Simulation summary

| Formula | Space group | Functional | Result |
|---|---|---|---|
| Zr3Ir2NiZnAl2 | Amm2 | DFT-PBEsol | bulk modulus B0 166 GPa |
| Mg2HgO3 | I4/mmm | DFT (LDA) | electronic DOS in a window of about ±0.2 eV centered on the Fermi energy 0.055 states/eV per atom |